Calculated properties

Calculations on CdTe (F4̄3m) (pure shear stress on the (001) plane in the [110] direction) with DFT-r2SCAN yield a true shear stress (at 36.8% shear strain) of 4.57 GPa and a true shear stress (at 38.5% shear strain) of 3.59 GPa. With RPBE, we obtain for Si3N4 (P31c) (α-Si3N4-type structure, in shear on (11-20) along [0001], other stresses relaxed) (remark: the indices depend on the axes' setting, which may be turned 180° about c from the usual one) a true shear stress (at 1.4% shear strain) of 1.73 GPa, a true shear stress (at 3.5% shear strain) of 4.33 GPa, a true shear stress (at 7% shear strain) of 8.64 GPa, a true shear stress (at 10.5% shear strain) of 12.9 GPa, a true shear stress (at 14% shear strain) of 16.9 GPa and a true shear stress (at 17.5% shear strain) of 20.7 GPa. With DFT-r2SCAN, we obtain for Be (P6₃/mmc) (pure shear stress on the (0001) plane in the [11̄00] direction) a true shear stress (at 14.9% shear strain) of 17.0 GPa, a true shear stress (at 15.8% shear strain) of 16.1 GPa and a true shear stress (at 17.5% shear strain) of 11.9 GPa. With RPBE, we obtain for BAs (F-43m) (in shear on (110) along [1-10], other stresses relaxed) a true shear stress (at 42% shear strain) of 22.0 GPa, a true shear stress (at 45.5% shear strain) of 21.7 GPa and a true shear stress (at 49% shear strain) of 20.8 GPa. With DFT-r2SCAN, we obtain for InAs (F4̄3m) (shear plane (111), shear direction [112̄], isotropic tension held at 2 GPa, remaining stresses relaxed, with the hydrostatically expanded crystal as the stress and strain reference) a true shear stress (at 21% shear strain) of 3.24 GPa, a true shear stress (at 24.5% shear strain) of 3.53 GPa, a true shear stress (at 28% shear strain) of 3.77 GPa, a true shear stress (at 31.5% shear strain) of 3.96 GPa, a true shear stress (at 35% shear strain) of 4.12 GPa and a true shear stress (at 38.5% shear strain) of 4.20 GPa. Calculations on TaAl3 (I4/mmm) (D022 structure, under a constant hydrostatic pressure of 4 GPa, in shear on (001) along [010], other stresses relaxed, stress and strain counted from the hydrostatic state) with DFT-PBEsol yield a true shear stress (at 1.4% shear strain) of 1.68 GPa, a true shear stress (at 3.5% shear strain) of 4.17 GPa, a true shear stress (at 7% shear strain) of 8.10 GPa, a true shear stress (at 10.5% shear strain) of 11.6 GPa, a true shear stress (at 14% shear strain) of 14.6 GPa and a true shear stress (at 17.5% shear strain) of 16.8 GPa. With DFT-r2SCAN, we obtain for TiO₂ (P4₂/mnm) (rutile-type structure, shear on (010) along [001], other stresses relaxed) (remark: past the first instability in r2SCAN) a true shear stress (at 38.5% shear strain) of 27.8 GPa. With DFT-r2SCAN, we obtain for an ordered alloy with Sn substituting for 1 of 8 In atoms in InP (F4̄3m) (F4̄3m In₇SnP₈ cell, zero net charge, (111)[112̄] shear deformation with all other strains free to relax) a true shear stress (at 21% shear strain) of 2.50 GPa, a true shear stress (at 24.5% shear strain) of 2.82 GPa, a true shear stress (at 28% shear strain) of 3.08 GPa, a true shear stress (at 31.5% shear strain) of 3.28 GPa, a true shear stress (at 35% shear strain) of 3.41 GPa and a true shear stress (at 38.5% shear strain) of 3.50 GPa. With DFT-r2SCAN, we obtain for InSb (F-43m) (in shear on (111) along [-1-12], other stresses relaxed) a true shear stress (at 1.4% shear strain) of 0.25 GPa, a true shear stress (at 3.5% shear strain) of 0.66 GPa, a true shear stress (at 7% shear strain) of 1.38 GPa, a true shear stress (at 10.5% shear strain) of 2.13 GPa, a true shear stress (at 14% shear strain) of 2.86 GPa and a true shear stress (at 17.5% shear strain) of 3.56 GPa. Calculations on an ordered alloy with P on 1 of 16 Ge sites in Ge (Fd-3m) (neutral Ge15P cell of symmetry F-43m, in shear on (111) along [11-2], other stresses relaxed) with DFT-r2SCAN yield a true shear stress (at 1.4% shear strain) of 0.38 GPa, a true shear stress (at 3.5% shear strain) of 0.89 GPa, a true shear stress (at 7% shear strain) of 1.65 GPa, a true shear stress (at 10.5% shear strain) of 2.50 GPa, a true shear stress (at 14% shear strain) of 3.31 GPa and a true shear stress (at 17.5% shear strain) of 4.12 GPa. With DFT-PBEsol, we obtain for SiC (F4̄3m) (pure shear stress on the (110) plane in the [001] direction) a true shear stress (at 21% shear strain) of 47.6 GPa, a true shear stress (at 24.5% shear strain) of 53.2 GPa, a true shear stress (at 28% shear strain) of 56.6 GPa, a true shear stress (at 29.8% shear strain) of 55.9 GPa and a true shear stress (at 30.6% shear strain) of 52.9 GPa. Calculations on SnO2 (P42/mnm) (rutile-type structure, in shear on (010) along [001], other stresses relaxed) with RPBE yield a true shear stress (at 42% shear strain) of 17.4 GPa and a true shear stress (at 45.5% shear strain) of 13.9 GPa.